{"formula": "Hg6SSe2Te3", "sg": "P1", "case": "neutral Se antisite on the Te site (site 1 of 3), supercell of 36 atoms", "xc": "DFT (PBEsol)", "mean outward shift of the defect site's first shell of neighbours [Å]": -0.121, "largest shift of a host atom [Å]": 0.141}
{"formula": "HfS2SnTe2", "sg": "P3m1", "case": "neutral Te antisite on the Sn site (next to 6 Te), supercell of 36 atoms", "xc": "rVV10", "mean outward shift of the defect site's first shell of neighbours [Å]": 0.099, "largest shift of a host atom [Å]": 0.340}
{"formula": "LiMgN", "sg": "F-43m", "case": "neutral Li vacancy, 48-atom cell", "xc": "DFT (r2SCAN)", "mean outward shift of the defect site's first shell of neighbours [Å]": 0.119, "largest shift of a host atom [Å]": 0.132}
{"formula": "Pt2NiCu9", "sg": "Cmmm", "case": "neutral Cu vacancy (site 3 of 4), 24-atom cell", "xc": "DFT (r2SCAN)", "mean outward shift of the defect site's first shell of neighbours [Å]": -0.021, "largest shift of a host atom [Å]": 0.066}
{"formula": "In2TiO5 (indium titanate)", "sg": "Cmcm", "case": "neutral vacancy on the O sublattice (4-fold site), supercell of 32 atoms", "xc": "hybrid DFT (HSE06)", "mean outward shift of the defect site's first shell of neighbours [Å]": -0.006, "largest shift of a host atom [Å]": 0.395}
{"formula": "Fe2Ni3Pt4", "sg": "C2/m", "case": "neutral vacancy on the Fe sublattice, supercell of 36 atoms", "xc": "DFT (r2SCAN)", "mean outward shift of the defect site's first shell of neighbours [Å]": -0.024, "largest shift of a host atom [Å]": 0.071}
{"formula": "2H-CrS2", "sg": "P63/mmc", "case": "neutral Cr vacancy, 24-atom cell", "xc": "r2SCAN+rVV10", "remark": "doubtful", "mean outward shift of the defect site's first shell of neighbours [Å]": 0.096, "largest shift of a host atom [Å]": 0.638}
{"formula": "BaNb2O6", "sg": "C2/m", "case": "neutral Nb vacancy, 27-atom cell", "xc": "DFT (r2SCAN)", "mean outward shift of the defect site's first shell of neighbours [Å]": -0.091, "largest shift of a host atom [Å]": 1.176}
{"formula": "AgCo4Ta", "sg": "F-43m", "case": "neutral vacancy on the Ag sublattice, supercell of 24 atoms", "xc": "DFT (r2SCAN)", "mean outward shift of the defect site's first shell of neighbours [Å]": -0.035, "largest shift of a host atom [Å]": 0.043}
{"formula": "Al3As4In3Sb2", "sg": "Cm", "case": "neutral vacancy on the As sublattice (site 4 of 4), supercell of 36 atoms", "xc": "DFT (r2SCAN)", "mean outward shift of the defect site's first shell of neighbours [Å]": -0.231, "largest shift of a host atom [Å]": 1.005}
{"formula": "Hf2Ni4Si4Ti", "sg": "Immm", "case": "neutral vacancy on the Ni sublattice, supercell of 33 atoms", "xc": "DFT (r2SCAN)", "mean outward shift of the defect site's first shell of neighbours [Å]": -0.035, "largest shift of a host atom [Å]": 0.086}
{"formula": "Cd3Zn5S4Se4", "sg": "P3m1", "case": "neutral Se-on-S antisite (site 1 of 4), 48-atom cell", "xc": "DFT (r2SCAN)", "mean outward shift of the defect site's first shell of neighbours [Å]": 0.088, "largest shift of a host atom [Å]": 0.105}